First-principles data

3C-SiC in F-43m, Ca on Si's site, charge -1, 1 unpaired electron by PBEsol (partly with r2SCAN force constants) + T-matrix (remark: not checked against measurements; the defect's scattering is probably a little low; a weak resonance can come from the cell's size; leaves out scattering by the defect's spin or reorientation; from a small supercell, whose images affect the defect strongly; sensitive to a small gap between the defect's levels) → resonance frequency for phonon scattering 2.6 THz